Computed values

[HSE06+BSE] Hf2ZrS3Se3 (P31m), free-standing 2D crystal, number of layers: 1: binding energy Eb of the lowest-energy direct exciton = 0.537 eV, lowest bright exciton energy = 1.659 eV
[G0W0+BSE] SrSiV2O8 (P-3): binding energy Eb of the lowest-energy direct exciton = 1.683 eV, lowest bright exciton energy = 4.471 eV, real part of the complex refractive index at 589 nm with excitonic effects = 1.906
[G0W0+BSE] Sc2O2ClBr (Pmm2), sheet, 1 layer: binding energy Eb of the lowest-energy direct exciton = 1.423 eV, lowest bright exciton energy = 5.842 eV
[HSE06+BSE] AgAlSe2O8 (C2/m): binding energy Eb of the lowest-energy direct exciton = 1.158 eV, real part of the complex refractive index at 589 nm with excitonic effects = 1.792